First-principles data

MoO3 [P1, triclinic], neutral point defect Vac(Mo) (site 3 of 4), 32-site supercell / DFT-PBEsol (remark: doubtful) / net magnetic moment of the simulation cell (spin only): 4 μ_B / largest local magnetic moment (spin contribution): 1.214 μ_B